short-circuited TiN(111)/Hf0.5Zr0.5O2(001)/TiN(111) capacitor with a polar Pca2_1 film and N-terminated electrodes, NaCl-type TiN strained onto a cation-ordered film of 8 cation planes, sharp-interface monodomain model, polarization relative to the cubic CaF₂-type structure; RPBE on r2SCAN+rVV10 geometries (remark: the same calculation in HSE06 missed its lab check; an electrode reconstructed); electron barrier height for polarization directed away from the interface: 2.46 eV; electron injection barrier at the electrode to which the polarization points: 3.92 eV; E_F − E_V at the interface that the polarisation points away from: 1.73 eV; hole Schottky barrier height with polarization pointing toward the interface: 0.27 eV
Mg_2 on fully CH3-terminated Si(111) (one CH3 on each top Si atom), lowest-energy geometry found, no chemical reaction with the support; rev-vdW-DF2 (remark: the same calculation in r2SCAN+rVV10 missed its lab check); E_b = [n E_adatom/slab − E_cluster/slab − (n − 1) E_slab]/n: 0.04 eV; dissociation energy for loss of one atom as an isolated adatom: 0.07 eV; E_form per atom (vs. bulk metal): 1.22 eV; E_b/n relative to isolated gas-phase atoms (positive = bound): 0.16 eV
Pd monomer at an A step (square microfacet) on Re(0001); transition-state theory on r2SCAN+rVV10 (remark: this method missed its lab check on barriers); downhill hop rate across the step edge, per path, 25 °C: 2000 s⁻¹; downhill hop rate across the step edge, per path, 100 °C: 130000 s⁻¹; downhill hop rate across the step edge, per path, 250 °C: 1.6e+07 s⁻¹; downhill hop rate across the step edge, per path, 400 °C: 2.3e+08 s⁻¹
wurtzite ZnO with Ge on 2.08% of the cation sites and compensating vacancies on 2.08% of the cation sites, stress-free, one quasi-random Zn46GeO48 cell; r2SCAN+rVV10; effective coordination number of zinc: 4.0; average bond length l_av of Zn: 1.964 angstrom; effective coordination number of germanium: 4.0; average bond length l_av of Ge: 1.774 angstrom; effective coordination number of oxygen: 3.9; average bond length l_av of O: 1.957 angstrom
InGaZnO4, recoiling O atom, layered, Ga/Zn-ordered structure, axes b < a < c, bonded to 2 Ga and 2 Zn, 182-atom cell at 0 K, kicked along [-0.03 -1 -0.16], 44° from pointing at a bonded neighbour, on a line that passes 0.7 Å from the Ga atom 3.9 Å ahead; r2SCAN molecular dynamics (remark: may be off, as a trajectory didn't conserve energy well); maximum excursion d_max of the primary knock-on atom (PKA) following a recoil of 15.7 eV: 3.46 angstrom; maximum excursion d_max of the primary knock-on atom (PKA) following a recoil of 17.2 eV: 4.98 angstrom
AuAl2 [Fm-3m], free-standing 0.57 nm diameter [110] nanowire, 6 atoms per repeat, as Al4Au2; DFT (r2SCAN) (remark: partly reconstructed from the ideal cut; magnetic here, unlike the bulk, perhaps spuriously); average bond length change upon relaxation from the ideal cut: 1.6 %; max. NW cross-sectional width (nucleus to nucleus): 4.1 angstrom
rhombohedral TiZrPb2O6 [R3m], iron at the lead position (FePb), Wyckoff site 3a, coordination number 9 with O ligands, mean distance 2.77 Å, each chemical potential equal to the energy per atom of the pure element; hybrid DFT (HSE06) (remark: a lower state may be missing; a hybrid suits this metal reservoir poorly; not checked against measurements); energy of defect formation with the Fermi level at the gap centre: -0.21 eV; most stable charge state with the Fermi level at midgap: 0.00 e; formation energy at the VBM for charge state +3: -2.71 eV; formation energy at the VBM for charge state +2: -2.56 eV; formation energy at the VBM for charge state +1: -1.91 eV; formation energy at the VBM for charge state 0: -0.21 eV
reaction Rh(acac)(cod)* → Rh(acac)* + cod* on Rh(111) precovered with 10.2 H per nm², 1.57 nm² cell, acac: acetylacetonate, cod: 1,5-cyclooctadiene; optB88-vdW//rev-vdW-DF2 (remark: the same calculation in rev-vdW-DF2 missed its lab check on clean surfaces' barriers; only an estimate, as no saddle converged); E_TS − E_IS, with the adsorbed reactant as initial state: 1.68 eV; apparent activation barrier, referenced to the gas-phase reactant: -0.74 eV